PbWO3 (lead tungsten oxide) [Pm-3m, cubic]; vdW-DF3-opt1; density of electronic states g(E) within roughly 0.2 eV on either side of the Fermi level 0.414 states/eV per atom; G_VRH 41.51 GPa; polycrystalline Young's modulus (Hill) 117.0 GPa; elastic tensor component C11 349.5 GPa; elastic tensor component C12 149.8 GPa; elastic tensor component C44 20.88 GPa
intermetallic MnNi5 [Cmmm, orthorhombic], on the lattice of TaNi5; DFT (LDA); density of electronic states g(E) within roughly 0.2 eV on either side of the Fermi level 1.423 states/eV per atom; spin polarization around the Fermi energy -22.91 %; largest atomic spin magnetic moment 3.048 μB